{"formula": "Ge1 Rh1", "sg": "P6₃mc", "xc": "r2SCAN+rVV10", "density of states within about 0.2 eV of the Fermi level [states/eV per atom]": 0.469, "mean Fermi velocity [10⁵ m/s]": 6.801}
{"formula": "Ir2 Ni1 W3", "sg": "P4/mmm", "xc": "r2SCAN+rVV10", "formation energy [eV/atom]": -0.13}